* rhombohedral HfZrCN (R3m): DFT (PBE) (remark: doubtful: it includes the strain energy of another functional's geometry) formation energy -1.40 eV per atom